{"formula": "amorphous SrTiO3", "case": "reaction Sr-O + HF → Sr-F + H-O of one molecule with one Sr-O bond, at one 2.66 Å bond picked as typical, with the attacked Sr bonded to 6 O, and the leaving O to 1 Ti and 3 Sr at angles of 96°, 98° and 107° to the bond, before the molecule comes", "xc": "r²SCAN+rVV10", "remark": "a learned potential made the glass", "Bader charge on the attacked Sr atom [e]": 1.63, "AIM charge on the departing oxygen atom [e]": -1.27}